First-principles data

oxygen interstitial (O_i) in amorphous In-Ga oxide with In:Ga = 1:5, O_a–O_b peroxo species when q = 0, r(O_a–Ga) = 2.00, 2.02 Å, r(O_b–Ga) = 1.86 Å, r(O_b–In) = 2.52 Å / HSE06 (relaxed in HSE06) (remark: a learned potential made the glass; not checked against measurements, and a related check on crystals missed; the RPA puts such levels lower in energy; one site in one model) / (0/2−) thermodynamic transition level below the conduction band edge: 1.25 eV
gas-phase elimination of an atomic fluorine anion from RuHF⁻ to leave RuH / ωB97M-V//ωB97X-D3(BJ) (remark: not checked against measurements) / energy change on dissociation at 0 K: 3.00 eV
As-substituted tetragonal MoSi2(112) (Si-terminated, one Si → As, site depth 2.5 Å) / r2SCAN+rVV10 on rescaled rev-vdW-DF2 geometries (remark: the same calculation in rev-vdW-DF2 missed its lab check on pure metals) / energy change on replacing one silicon atom with arsenic drawn from gaseous AsH3 less 3/2 H2, the removed atom going to solid silicon: 0.18 eV / E_segr from a like site at 4.4 Å depth to this site (negative if exothermic): 0.14 eV
Si3N4 (trisilicon tetranitride) (#176), β-Si3N4-type lattice, compressed along [10-10], other strains unconstrained / r²SCAN / minimum Si–N distance at maximum stress among atoms that are neighbors in the unstrained crystal: 1.68 Å / maximum Si–N bond length at peak stress (bonds as defined in the unstrained crystal): 1.75 Å
hydroxyl-covered monoclinic HfO2(-111) with OH densities of 2.3 nm⁻² (terminal) and 2.3 nm⁻² (bridging), surface Hf atom (bonded to 6 O, and to Cl of the adsorbate; 1.7 Å below the adsorbate-free surface's top heavy atom) beside reacted SiH3Cl (split into SiH3 (on Hf and O) and Cl (on Hf)), adsorbed at a surface density of 0.76 × 10¹⁴ per cm² / r2SCAN ΔSCF on r2SCAN+rVV10 geometries (remark: its lab check passed, but had no case like this; other products may be lower; less sure for a transition metal in a compound) / ΔEB(Hf 4f7/2) relative to the substrate line: 0.10 eV / initial-state contribution to the substrate-referenced hafnium 4f7/2 binding-energy shift: 0.06 eV / core-hole screening contribution to the Hf 4f7/2 BE shift relative to the substrate signal: 0.04 eV
hydroxylated wurtzite ZnO(10-10), with 3.0 terminal OH, 3.0 bridging OH and 3.0 H2O per nm², reaction O-H* + ZrCl4 → O-ZrCl3* + HCl (first ligand exchange), 1.34 nm² slab cell / RPBE//r2SCAN+rVV10 (remark: not checked against measurements) / overall reaction energy at the best site found, separated reactants to separated products: 0.54 eV
gaseous Hf(MeCp), name: (methylcyclopentadienyl)hafnium / CCSD(T)//ωB97X-D3(BJ) (remark: not checked against measurements; a ground state's spin is unsure; spin-contaminated; more diffuse functions might bind the anion more) / vertical detachment energy (VDE) of the anion: 0.36 eV
[Sc(HO2)(OH)(H2O)4]+ (solvent: water), distorted pentagonal bipyramidal, singlet, ligand bound by 1 O and 1 OH, protonated at coordinated O; ligand, in any protonation state: peroxide / ωB97M-V/SMD//B3LYP-D4 with no outer waters / partial charge on Sc from IAO population analysis: 1.37 e / IAO charge on the HO2 ligand: -0.51 e / average IAO charge per water ligand: 0.17 e / partial charge on the hydroxide ligand from intrinsic atomic orbital analysis: -0.53 e / intrinsic atomic orbital (IAO) charge of the most positive hydrogen: 0.437 e
OH-terminated amorphous SiO2 (4.1 OH nm⁻²), reaction O-H* + CoCp2 → O-Co(C5H5)* + CpH (CoCp2 = bis(cyclopentadienyl)cobalt) at a full inhibitor layer of bis(dimethylamino)dimethylsilane (bound by SiMe2(NMe2)2 + H* → SiC4H12N* + C2H7N; 2.1 per nm²), less one molecule per cell,, 10 Pa gas pressure, 1.45 nm² cell / transition-state theory on HSE06-D3(BJ)//r2SCAN+rVV10 (remark: not checked against measurements; from a constrained structure, not a true saddle; one patch of a glass that a learned potential made; the reference layer relaxed to a lower form; the slab has a lower form; with estimated vibrations) / log10 of the net turnover frequency in s⁻¹ at 150 °C, neglecting competing reactions: -12.1 / log10 of the net turnover frequency in s⁻¹ at 250 °C, neglecting competing reactions: -10.0 / log10 of the net turnover frequency in s⁻¹ at 350 °C, neglecting competing reactions: -8.5
gaseous SiH3(dmae), dmae: 2-dimethylaminoethoxo / PBE0-D3(BJ) / magnitude of the dipole moment: 3.39 D / HOMO eigenvalue: -6.74 eV / computed energy difference between the LUMO and the HOMO: 6.44 eV / zero-point vibrational energy (ZPVE): 448.3 kJ/mol / S°_298: 390 J/(mol K) / calculated harmonic wavenumber of the strongest IR absorption band: 2196 cm^-1
Sr3Ag2 (#148), crystal structure from r2SCAN / r²SCAN / Fermi velocity averaged over the Fermi surface: 3.92 ×10⁵ m/s
bond scission of adsorbed CHNH2 that gives NH2* and CH* on the Al-terminated (110) surface of Al3Ta / optB88-vdW//rev-vdW-DF2 (remark: the same calculation in rev-vdW-DF2 missed its lab check) / barrier height from the adsorbed reactant to the transition state: 0.63 eV
gas-phase electron-impact dissociative ionization WO(NH2)2 + e⁻ → O⁺ + W(NH2)2 + 2e⁻ / B2GP-PLYP-D3(BJ)//ωB97X-D3(BJ) (remark: not checked against measurements; a ground state's spin is unsure) / thermodynamic threshold (T = 0 K): 21.95 eV
hafnon (hafnium(IV) silicate), Ru_i / r2SCAN with HSE06 band edges (remark: a lower state may be missing; less sure for a partly filled d or f shell; the host's gap may be too narrow) / (0/2−) thermodynamic transition level above the valence band edge: 5.08 eV / (0/2−) thermodynamic transition level below the conduction band edge: 2.17 eV
amorphous In-Ga-Zn oxide (In:Ga:Zn = 5:1:6), O atom (bonded to 4 In; 2.48 Å from the defect) at an O vacancy (charge +2; the missing O was bonded to 4 In; nearest metals In at 1.8 Å, In at 2.2 Å, In at 2.2 Å, In at 2.8 Å and In at 3.6 Å) / LAK on r2SCAN geometries (remark: such values missed their lab check; a learned potential made the glass; includes a lasting rearrangement of the glass) / NQCC C_Q for ¹⁷O: 2.79 MHz
gas-phase reaction Al(CH3CH(CH2)CH3)F2 → Al(CH3CHCH2)F2 + CH3 / a collision-limit estimate on ωB97M(2)//PBE0-D3(BJ) with Lindemann falloff (remark: not checked against measurements) / log10 of the upper-bound first-order rate constant (s⁻¹) at 300 °C under 100 Pa of N2: -12.2
CH3CHO adsorbed on Ru(10-15) / detailed balance with unit sticking on r2SCAN+rVV10//rev-vdW-DF2 (remark: the same calculation in rev-vdW-DF2 missed its lab check on binding energies) / log10 of the rate constant for desorption in s⁻¹ at 200 °C: -4.0 / log10 of the rate constant for desorption in s⁻¹ at 300 °C: -0.2 / log10 of the rate constant for desorption in s⁻¹ at 400 °C: 2.4
gas-phase dissociative ionization e⁻ + BH2(OMe) → BH(OMe) + H⁺ + 2 e⁻ / PBE0-D3(BJ)//ωB97X-D3(BJ) (remark: not checked against measurements) / thermodynamic threshold (T = 0 K): 17.89 eV
Br⁻ + SBr⁺ ion-pair channel of gas-phase SBr2 under electron impact / CCSD(T)//ωB97X-D3(BJ) (remark: not checked against measurements) / thermodynamic threshold (T = 0 K): 8.12 eV
second transition state in the aqueous cleavage of the Si-F bond of Si(OH)F2-F by acid hydrolysis with H3O⁺, 3 further explicit waters, etchant at 1 mol/L, associative path; at this point: H transfer / B3LYP-D4/C-PCM / Si–F(leaving group) distance: 1.627 Å / magnitude of the imaginary vibrational frequency: 524 cm^-1
non-crystalline sp² BN, reaction B-N + HF → B-F + H-N of one molecule with one B-N bond, in the pre-reaction complex at one representative 1.46 Å B–N bond, attacked B coordinated by 3 N, leaving N by 3 B at 121° and 129° to that bond / r2SCAN+rVV10 (remark: the glass is a bond-switching model) / internuclear distance r between the attacked boron and the leaving nitrogen: 1.46 Å / distance from the molecule-derived F to the attacked B site: 2.56 Å / distance of the transferred hydrogen atom from the molecule's fluorine atom: 0.96 Å / separation between the departing nitrogen and the hydrogen being transferred: 3.65 Å
gas-phase ion-pair formation e⁻ + SbEt2 → SbEt⁻ + C2H5⁺ + e⁻ / CCSD(T)//ωB97X-D3(BJ) (remark: not checked against measurements) / thermodynamic threshold (T = 0 K): 9.12 eV
OH-terminated amorphous Ta2O5 (4.7 OH nm⁻²), reaction O-H* + HfCl4 → O-HfCl3* + HCl at a full inhibitor layer of butanethiol (bound by BuSH + OH* → C4H9S* + H2O; 3.1 per nm²), lateral cell area: 1.27 nm² / r2SCAN+rVV10 (remark: not checked against measurements; one patch of a glass that a learned potential made; the slab has a lower form) / ΔE, separated reactants → separated products: -0.70 eV
the gas-phase dissociative ionization e⁻ + Nb(NtBu)(NEt2)3 → Nb(NtBu)(NEt2)2⁺ (rearranged) + NEt2 + 2 e⁻ / B2GP-PLYP-D3(BJ)//ωB97X-D3(BJ) (remark: not checked against measurements) / thermodynamic threshold (T = 0 K): 9.02 eV